First-principles data

- K2Ge(IO3)6 [R-3], self-localized electron: r2SCAN polaron stabilization energy 0.90 eV, depth of the level below the bottom of the conduction band 2.87 eV, lattice distortion energy 1.97 eV, migration barrier 0.64 eV
- α-bismuth tetratitanate, Sn substitutional on Bi: r2SCAN with HSE06 band edges E(+/−) - E_VBM 2.03 eV, E_CBM - E(+/−) 1.56 eV
- tribarium silicate (Ba3SiO5) [I4/mcm], O vacancy, on the 4c site with fractional coordinates (0, 0, 0): r2SCAN with HSE06 band edges (remark: further charges may be stable) E(2+/+) - E_VBM 2.52 eV, E_CBM - E(2+/+) 2.50 eV, E(+/0) - E_VBM 3.98 eV, E_CBM - E(+/0) 1.04 eV
- lead diselenide (PbSe2) [Pa-3], Pb vacancy: r2SCAN+rVV10 with HSE06 band edges (remark: further charges may be stable; From another starting structure this defect rearranged the whole cell, so a lower form exists, its energies are upper limits, and its levels may be wrong; Its formation energy is below zero at every Fermi level, so either the crystal takes up this defect in bulk, or a competing phase that would limit it isn't listed) E(2−/4−) - E_VBM 0.32 eV, E_CBM - E(2−/4−) 0.60 eV
- ordered zinc-blende Si0.5Ge0.5, migration of the vanadium interstitial, neutral charge state, unpaired electrons: 1: HSE06 (remark: If the spin changes on the way, to 5 unpaired electrons, the barrier in r2SCAN could be as low as 0.89 eV; If the spin changes on the way, to 5 unpaired electrons, the barrier in HSE06 could be as low as 0.68 eV; If the spin changes on the way, to 3 unpaired electrons, the barrier in r2SCAN could be as low as 1.07 eV; If the spin changes on the way, to 3 unpaired electrons, the barrier in HSE06 could be as low as 0.86 eV) three-dimensional diffusion barrier 1.34 eV
- MgSn2O3 [Pnma], interstitial Sn, growth conditions giving the lowest defect formation energy: r2SCAN with HSE06 band edges (remark: further charges may be stable) formation energy for E_F in the middle of the band gap 4.34 eV
- Sc6TeO12 [R-3], neutral O vacancy, site 18f at 0.03 0.19 0.88, O-rich: r2SCAN ΔE_f 3.4 eV
- SnTe3O8 [Ia-3], Sn antisite on the Te site: r2SCAN with HSE06 band edges (remark: further charges may be stable) E(0/−) - E_VBM 2.49 eV, E_CBM - E(0/−) 2.16 eV, E(−/2−) - E_VBM 2.86 eV, E_CBM - E(−/2−) 1.79 eV
- iodyl fluoride (IO2F) [P212121], (1 0 0)-oriented surface, F-terminated, with I and O beneath, from the bulk band edges: HSE06 IP 7.8 eV
- UHSe2 [R3m]: r2SCAN+rVV10 exfoliation energy (E_exf) 20.2 meV/Å², E_exf 63 meV atom⁻¹, monolayer ionization potential 5.96 eV
- NiFe5O8(10-11) surface [R-3m], terminated by half a plane of Fe, with Fe and 4 O beneath: r2SCAN directionally averaged tensile surface stress -2.0 N/m
- Cu11V6O26 [P-1], neutral O vacancy, site 2i at 0.27 0.6 0.28, O-rich: r2SCAN unrelaxed E_form 2.63 eV, change in net magnetic moment 0.0 μB